Simulation summary

Calculations on an O vacancy in ZnSc2O4 spinel (in the growth limit that most favours this defect) with r²SCAN with HSE06 band edges (remark: further charges may be stable) yield a defect formation energy at the valence band maximum (q = +2) of -3.39 eV, a defect formation energy at the valence band maximum (q = +1) of -0.30 eV and a defect formation energy at the valence band maximum (q = 0) of 2.95 eV.
Calculations on the (100) surface of gallium vanadium molybdenum oxide (Ga2VMoO6) [#15] (outermost layer Ga, subsurface O, from the bulk band edges) with HSE06 yield an ionisation energy of 5.8 eV.
Calculations on the dilute limit of Mg doping in β1-Cu3Al [#225] with r²SCAN (remark: it replaces Al; with a chemical potential of -0.61 eV for the replaced atom) yield a heat of solution with respect to the pure elemental solute of 0.05 eV.
With r²SCAN, we obtain for the (010) surface of silver hafnium fluoride (Ag3HfF7) [#8] (outermost layer AgF, subsurface F) a direction-averaged surface stress (tensile positive) of 1.1 N/m.
With r²SCAN, we obtain for huntite CaMg3(CO3)4(10-11) surface (outermost layer O, subsurface O and Mg, from the bulk band edges) an EA of 1.5 eV.
With r²SCAN, we obtain for a neutral Te vacancy in Y2Cu(SO4)2(TeO3)2 [#2] (in the tellurium-rich limit) a formation energy before geometry optimization of 9.13 eV and a ΔM_net of 0.0 μ_B.
Calculations on Er on the Zr site in cesium zirconium fluoride (Cs2ZrF6) [#164] with r²SCAN with HSE06 band edges (remark: further charges may be stable) yield a ZPL energy for electron capture by the 0 charge state of 5.82 eV, a dFC (electron capture, initial charge state 0) of 2.78 eV, an average vibrational quantum for electron capture by a centre of charge 0 of 45 meV, a lower bound on the HR factor for electron capture at charge 0 of 62.1, a classical activation energy for non-radiative electron capture by a centre of charge 0 of 0.83 eV and a luminescence peak if a centre of charge 0 captures an electron radiatively of 3.04 eV.
With r²SCAN+rVV10, we obtain for Ag2HgSiTeS3(110) surface [#8] (outermost layer half a layer of Hg, subsurface Te and, on the other side, outermost layer half a layer of Hg, subsurface S) an average surface energy of 0.42 J/m² and a mean tensile surface stress τ (in-plane average) of 0.2 N/m.
With r²SCAN+rVV10 with HSE06 band edges, we obtain for Pr on the In site in ordered In0.75Al0.25Sb [#215] (in the growth limit that most favours this defect) an E_form (EF at midgap) of 2.19 eV.
With r²SCAN with HSE06 band edges, we obtain for Se on the As site in Ca4AsPO [#107] a (0/+1) thermodynamic transition level above the valence band edge of 2.02 eV and a (0/+1) thermodynamic transition level below the conduction band edge of 0.01 eV.
With r²SCAN with HSE06 band edges, we obtain for interstitial H in LaCO [C2/m] (in the growth that favours it most) a defect formation energy at the valence band maximum (q = +1) of -1.49 eV and a defect formation energy at the valence band maximum (q = -1) of 4.38 eV.
With r²SCAN, we obtain for Mo5B2P(101) surface [#140] (outermost layer half a layer of Mo, subsurface P) a WF of 4.2 eV.
Calculations on B on the C site in scandium carbide (Sc4C3) [#220] (in the growth limit that most favours this defect) with r²SCAN with HSE06 band edges yield a defect formation energy at the valence band maximum (q = 0) of 1.55 eV and a defect formation energy at the valence band maximum (q = -1) of 1.55 eV.
Calculations on Ga diffusing interstitially in calcium fluoride (CaF2) [#225] (fluorite-type, +3 charge state) with r²SCAN (remark: r2SCAN's barrier changed by -0.60 eV from the smaller supercell to the larger, so it may not be converged in the cell's size) yield a migration barrier for 3D diffusion of 1.65 eV.
With r²SCAN, we obtain for the dilute limit of Mo doping in yttrium boride (YB12) [#225] (remark: it replaces Y) a solution energy referenced to the solute chemical potential at saturation of 2.59 eV, a misfit volume ΔV of -5.2 Å³ per solute atom and a strongest solute–vacancy binding energy among neighboring sites of 0.83 eV.
With r²SCAN with HSE06 band edges, we obtain for N on the P site in skutterudite IrP3 [#204] a (−1/0) thermodynamic transition level above the valence band edge of 0.09 eV, a (−1/0) thermodynamic transition level below the conduction band edge of 0.64 eV, a (−2/−1) thermodynamic transition level above the valence band edge of 0.50 eV and a (−2/−1) thermodynamic transition level below the conduction band edge of 0.22 eV.